r2SCAN+rVV10 gives VZrO$_4$ (space group P$\bar{3}$m1) a density of states within about 0.2 eV of the Fermi level of 0.394 states/eV per atom, a spin polarisation near the Fermi level of 100 % and a largest spin moment on one atom of 1.171 μB.